Relaxed structures from a DFT study of these cases:
- an O vacancy with added 2 H near the interface of amorphous Al2O3 on β-Ga2O3(-201)
- an O vacancy near the interface of amorphous Al2O3 on β-Ga2O3(-201)

They can include metastable forms and reference structures, such as a clean host or a free molecule. Learned potentials proposed many of the starting structures, and made any amorphous part.

A periodic cell (Al48Ga60O161, charge +2), relaxed in r2SCAN:
269
Lattice="10.5862 0 0 0.3246 10.5813 0 0 0 25.3893" pbc="T T T"
Al 0.439 9.925 0.05
Ga 3.661 6.649 0.231
Ga 5.95 8.681 0.154
Ga 7.819 0.139 0.444
Ga 9.87 2.248 0.366
Ga 1.671 4.23 0.444
O 3.365 4.846 0.81
O 5.431 6.937 0.792
O 7.594 9.067 1.043
O 0.977 2.664 1.092
O 0.38 5.508 1.082
O 4.745 9.945 1.111
O 9.579 0.465 1.193
O 3.87 1.903 1.24
O 6.196 4.008 1.155
O 8.37 6.128 1.173
O 6.641 1.427 1.264
O 2.595 7.687 1.289
O 10.473 8.485 1.32
O 1.837 10.422 1.319
O 8.81 3.38 1.419
Ga 6.454 5.876 2.016
Ga 4.334 3.754 2.077
Ga 2.072 1.594 2.235
Ga 1.028 7.176 2.245
Ga 8.684 8.017 2.197
Ga 3.2 9.268 2.173
Ga 5.063 0.785 2.418
Ga 7.267 2.891 2.481
Ga 9.38 4.937 2.483
Ga 10.839 10.105 2.643
O 4.937 5.297 3.118
O 2.766 3.201 3.159
O 7.118 7.35 3.159
O 3.318 0.377 3.3
O 5.507 2.514 3.329
O 9.892 6.705 3.265
O 7.665 4.627 3.358
O 2.067 6.026 3.426
O 4.284 8.186 3.42
O 1.491 8.824 3.41
O 0.628 1.068 3.495
O 9.257 9.437 3.468
O 6.453 10.252 3.512
O 8.319 1.761 3.607
O 10.517 3.924 3.58
Ga 3.784 6.487 3.932
Ga 5.987 8.528 4.007
Ga 10.007 2.256 4.145
Ga 1.661 4.348 4.054
Ga 7.792 0.095 4.156
Ga 9.773 6.869 5.13
Ga 3.223 0.51 5.15
Ga 5.405 2.633 5.179
Ga 7.577 4.759 5.199
Ga 1.405 8.943 5.244
O 4.918 0.954 5.736
O 9.276 5.199 5.745
O 7.091 3.079 5.768
O 3.683 6.598 5.845
O 0.863 7.273 5.752
O 3.085 9.43 5.763
O 2.082 1.704 5.944
O 4.25 3.827 5.924
O 1.51 4.476 5.922
O 6.432 5.968 5.918
O 5.888 8.712 5.895
O 7.711 0.255 6.004
O 9.885 2.376 6
O 8.636 8.048 5.953
O 10.821 10.154 5.99
Ga 2.701 3.24 6.932
Ga 4.874 5.385 6.89
Ga 1.931 6.215 6.93
Ga 7.076 7.486 6.936
Ga 4.133 8.345 6.92
Ga 0.54 1.12 6.965
Ga 8.136 2.014 7.006
Ga 10.313 4.124 6.973
Ga 9.258 9.578 6.976
Ga 6.29 10.473 6.976
O 5.312 7.12 7.944
O 2.572 7.753 7.948
O 9.35 0.764 8.015
O 6.584 1.442 8.026
O 0.949 2.879 7.97
O 8.765 3.541 8.044
O 3.141 5.004 7.955
O 0.389 5.632 8.002
O 7.497 9.227 8.001
O 4.761 9.873 7.991
O 1.576 0.063 8.229
O 3.723 2.183 8.191
O 5.912 4.346 8.175
O 8.108 6.422 8.202
O 10.299 8.524 8.225
Ga 5.406 2.671 8.687
Ga 9.812 6.835 8.736
Ga 1.429 8.942 8.728
Ga 3.285 0.487 8.752
Ga 7.6 4.759 8.759
Ga 0.849 3.011 9.809
Ga 3.038 5.137 9.805
Ga 5.216 7.258 9.793
Ga 9.286 0.841 9.854
Ga 7.413 9.343 9.863
O 0.375 1.339 10.424
O 2.53 3.467 10.396
O 4.711 5.603 10.41
O 6.909 7.664 10.397
O 9.096 9.77 10.447
O 5.98 0.016 10.629
O 3.22 0.627 10.627
O 5.317 2.829 10.569
O 10.275 4.183 10.612
O 7.513 4.838 10.644
O 1.896 6.328 10.619
O 9.717 6.952 10.619
O 4.076 8.452 10.584
O 1.319 9.068 10.601
O 8.159 1.932 10.852
Ga 6.413 1.625 11.513
Ga 1.476 0.249 11.559
Ga 3.571 2.417 11.626
Ga 8.733 3.636 11.638
Ga 0.342 5.726 11.598
Ga 7.929 6.613 11.644
Ga 2.551 7.852 11.608
Ga 10.178 8.671 11.585
Ga 5.736 4.569 11.669
Ga 4.79 9.928 11.651
O 2.062 1.79 12.644
O 4.194 3.958 12.633
O 8.615 8.158 12.607
O 2.899 9.593 12.639
O 10.759 10.248 12.571
O 4.835 1.211 12.676
O 6.988 3.235 12.699
O 9.2 5.357 12.688
O 6.385 6.069 12.684
O 0.769 7.49 12.732
O 1.397 4.719 12.837
O 9.827 2.615 12.879
O 3.555 6.885 12.945
O 5.815 9.01 12.866
Ga 9.545 0.935 13.391
Ga 0.971 3.049 13.382
Ga 3.085 5.188 13.433
Ga 5.277 7.406 13.383
Ga 8.348 8.339 14.35
Al 2.848 9.692 14.391
Al 4.742 1.137 14.477
Al 6.963 3.284 14.491
Al 9.256 5.369 14.474
Al 0.712 7.544 14.521
O 6.413 1.624 14.867
O 4.469 10.111 14.932
O 8.628 3.81 15.009
O 8.032 6.566 14.996
O 1.338 0.264 15.055
O 9.045 0.793 15.113
O 5.726 4.414 15.145
O 0.244 5.922 15.084
O 10.078 8.749 15.14
O 0.806 2.939 15.222
O 2.949 5.051 15.249
O 2.22 8.221 15.168
O 3.611 2.268 15.337
O 5.437 7.358 15.298
O 7.404 9.339 15.541
Al 6.473 5.968 15.73
Al 1.936 1.731 15.974
Al 10.694 10.339 15.973
Al 4.103 3.88 16.071
Al 7.282 0.723 16.196
Al 5.514 9.018 16.197
Al 9.676 2.8 16.258
Al 1.39 5.128 16.443
O 5.577 0.183 16.989
O 0.06 1.351 17.031
O 7.94 2.355 16.951
Al 2.329 8.286 16.985
O 10.473 4.19 17.206
Al 8.219 8.678 17.17
O 6.992 5.323 17.265
O 1.455 6.771 17.343
O 3.918 9.049 17.268
O 2.647 4.13 17.395
O 1.004 9.468 17.36
O 2.558 1.025 17.528
O 8.6 10.375 17.469
O 6.574 8.178 17.599
O 5.109 3.605 17.652
O 9.211 7.314 17.763
Al 4.058 0.147 17.915
Al 6.96 3.443 18.042
Al 1.003 0.439 18.259
Al 8.137 5.987 18.392
Al 3.788 4.146 18.716
Al 0.322 7.417 18.753
Al 10.165 4.12 18.942
Al 7.688 0.572 19.036
O 8.405 4.28 18.956
O 6.569 1.956 19.137
Al 6.457 8.247 19.361
O 10.622 5.763 19.572
O 2.009 7.897 19.617
O 4.341 0.446 19.66
O 4.1 5.583 19.68
O 0.421 2.875 19.85
O 7.399 6.777 19.786
O 4.76 8.357 19.805
O 7.474 9.605 19.814
O 1.099 0.162 19.927
O 10.234 8.607 19.927
O 9.081 0.707 19.997
O 3.448 2.942 19.967
Al 3.487 7.167 20.203
Al 5.159 2.096 20.286
Al 1.905 3.07 20.814
Al 4.32 9.768 20.85
Al 10.503 1.274 20.949
Al 1.162 9.114 20.884
O 5.769 3.726 20.967
Al 9.024 9.585 20.962
Al 0.269 5.808 21.337
Al 4.967 5.29 21.368
Al 7.935 6.466 21.465
O 1.624 4.658 21.66
O 2.835 9.427 21.791
O 1.549 1.81 21.942
O 9.193 5.211 21.852
O 3.999 6.826 21.862
O 5.368 1.462 21.961
O 0.856 7.321 22.004
O 8.608 8.008 21.966
O 10.577 10.221 21.952
O 6.334 6.244 22.103
O 5.484 9.316 22.1
O 9.482 2.199 22.266
O 8.11 10.54 22.356
Al 6.119 0.059 22.771
Al 5.574 3.121 22.777
O 4.238 4.368 22.766
Al 8.862 3.712 22.931
Al 5.419 7.64 22.872
Al 2.606 4.755 23.178
Al 9.227 0.646 23.263
O 7.159 3.688 23.493
Al 3.052 9.4 23.593
Al 1.707 1.712 23.681
Al 0.938 7.358 23.749
Al 8.585 8.275 23.727
O 6.871 7.958 24.008
O 3.024 0.523 24.102
O 2.017 3.397 24.146
O 2.144 6.117 24.222
O 4.216 8.15 24.21
O 9.828 7.022 24.252
O 1.481 8.937 24.278
O 0.215 1.014 24.369
O 5.247 2.395 24.408
O 9.733 4.135 24.422
O 9.385 9.716 24.426
O 6.164 10.484 24.516
O 8.243 1.662 24.686
Al 4.458 0.955 25.155
Al 6.792 2.86 25.157
Al 9.56 5.64 25.315
